Ag2Pt3IrSe8 (R-3m) by r2SCAN+rVV10 → theoretical density 8.88 g/cc, signed distance to the hull of all other phases (positive above) 31 meV/atom, energy of cohesion 4.19 eV atom⁻¹, Fermi-level density of states 0.36 per eV per atom
Ag1 Cl6 Fe2 (C2) by r2SCAN+U+rVV10 → theoretical density 3.18 g/cc, signed distance to the hull of all other phases (positive above) 70 meV/atom
Hf1 Ni2 Si2 (I4/mmm) by r²SCAN → theoretical density 8.76 g/cc, signed distance to the hull of all other phases (positive above) -8 meV/atom, energy of cohesion 5.78 eV atom⁻¹, Fermi-level density of states 0.47 per eV per atom
B4 Cr1 V1 (P6/mmm) by r²SCAN → theoretical density 5.15 g/cc, signed distance to the hull of all other phases (positive above) 0 meV/atom, energy of cohesion 6.05 eV atom⁻¹, Fermi-level density of states 0.32 per eV per atom
Mg6SiO8 (Fm-3m) by r²SCAN → theoretical density 3.50 g/cc, signed distance to the hull of all other phases (positive above) 45 meV/atom, energy of cohesion 5.49 eV atom⁻¹
Zr15WSi16 (Cm) by r²SCAN → theoretical density 5.98 g/cc, signed distance to the hull of all other phases (positive above) 37 meV/atom, energy of cohesion 6.15 eV atom⁻¹, Fermi-level density of states 0.30 per eV per atom
S4 Si1 Sr2 (P21/m) by r²SCAN → theoretical density 3.19 g/cc, signed distance to the hull of all other phases (positive above) -61 meV/atom, energy of cohesion 4.69 eV atom⁻¹ [measured: density = 3.18 g/cm³ (monoclinic, direct density measurement)]
B2 Co2 Mg1 (I4/mmm), no spin by r²SCAN → theoretical density 5.65 g/cc, energy of cohesion 4.94 eV atom⁻¹, Fermi-level density of states 0.212 per eV per atom
Nb2WMo2 (Cmcm) by r²SCAN → theoretical density 11.28 g/cc, signed distance to the hull of all other phases (positive above) 23 meV/atom, energy of cohesion 6.51 eV atom⁻¹, Fermi-level density of states 0.52 per eV per atom
C1 Ca16 F7 N8 (P-1) by HSE06 → theoretical density 2.97 g/cc, signed distance to the hull of all other phases (positive above) 124 meV/atom
Pd3AuPb2Bi2 (Cm) by r²SCAN → theoretical density 12.79 g/cc, signed distance to the hull of all other phases (positive above) 41 meV/atom, energy of cohesion 3.45 eV atom⁻¹, Fermi-level density of states 0.39 per eV per atom
Ba3La8BiF32 (P1) by PBE0 → theoretical density 5.96 g/cc, signed distance to the hull of all other phases (positive above) 55 meV/atom
K1 Na3 O5 W1 (C2/m) by r2SCAN+rVV10 → theoretical density 4.29 g/cc, signed distance to the hull of all other phases (positive above) 8 meV/atom, energy of cohesion 4.88 eV atom⁻¹
O4 Sn1 Zr1 (P2/c) by r2SCAN+rVV10 → theoretical density 6.25 g/cc, signed distance to the hull of all other phases (positive above) 43 meV/atom, energy of cohesion 6.28 eV atom⁻¹
Pb7In16ZrO40 (Fmm2) by r²SCAN → theoretical density 7.00 g/cc, signed distance to the hull of all other phases (positive above) 49 meV/atom, energy of cohesion 4.35 eV atom⁻¹
N5 Na1 Ta3 (Cmcm) by PBEsol → theoretical density 10.09 g/cc, signed distance to the hull of all other phases (positive above) 51 meV/atom, Fermi-level density of states 0.27 per eV per atom
NaPb2IO6 (P21/c) by r2SCAN+rVV10 → theoretical density 7.98 g/cc, signed distance to the hull of all other phases (positive above) -55 meV/atom, energy of cohesion 3.72 eV atom⁻¹
Ag6MgS4 (P42/nmc) by r2SCAN+rVV10 → theoretical density 5.86 g/cc, signed distance to the hull of all other phases (positive above) 60 meV/atom, energy of cohesion 3.34 eV atom⁻¹
Ga1 P1 S1 Zn1 (Pmn21) by r²SCAN → theoretical density 4.12 g/cc, signed distance to the hull of all other phases (positive above) 27 meV/atom, energy of cohesion 3.39 eV atom⁻¹
Ba8AgZn7(CO3)8F16 (P-6) by r²SCAN → theoretical density 5.04 g/cc, signed distance to the hull of all other phases (positive above) 9 meV/atom, energy of cohesion 5.21 eV atom⁻¹
Al1 Mn8 Zr3 (P3m1) by r²SCAN → theoretical density 6.47 g/cc, signed distance to the hull of all other phases (positive above) 41 meV/atom, energy of cohesion 4.03 eV atom⁻¹, Fermi-level density of states 0.66 per eV per atom
Ga1 In1 S3 (Cmc21) by r²SCAN → theoretical density 4.03 g/cc, signed distance to the hull of all other phases (positive above) -8 meV/atom, energy of cohesion 3.62 eV atom⁻¹
Ba1 Mg2 Zn3 (Cmcm) by r²SCAN → theoretical density 4.46 g/cc, signed distance to the hull of all other phases (positive above) 11 meV/atom, energy of cohesion 1.82 eV atom⁻¹, Fermi-level density of states 0.50 per eV per atom
CdBiAs (C2/m) by r2SCAN+rVV10 → theoretical density 8.41 g/cc, signed distance to the hull of all other phases (positive above) 143 meV/atom, energy of cohesion 2.27 eV atom⁻¹, Fermi-level density of states 0.16 per eV per atom